DFT results

When H abstraction from CH$_3$CH(CH$_3$)OH* to give CH$_3$C(CH$_3$)OH* and H* on Ru(0001) bearing 1.3 PhEt per nm² (1.59 nm² cell, PhEt: ethylbenzene) is calculated with r2SCAN+rVV10//rev-vdW-DF2 (remark: the same calculation in rev-vdW-DF2 missed its lab check on clean surfaces' barriers), the activation barrier relative to the adsorbed reactant is 0.72 eV.
We ran rev-vdW-DF2 on H$_2$O$_2$(ad) → 2 OH(ad) on Rh(111) (CH$_2$CHCH$_2$ precoverage: 3.0 nm⁻²) (slab area 1.01 × 10⁻¹⁴ cm² per cell) (remark: this method missed its lab check on clean surfaces' barriers) and found that its activation barrier relative to the adsorbed reactant is 0.03 eV and its transition-state energy relative to the separately adsorbed products is 2.78 eV.